We ran DFT (r2SCAN) on tetragonal Ca$_2$Mg$_3$InZn$_6$ intermetallic (I4mm) (remark: doubtful: the cell and its end members may not have kept one structure) and found that its energy of mixing from CaMg2Zn3 and CaIn2Zn3 in the P4/mmm structure is -3.168 meV/atom.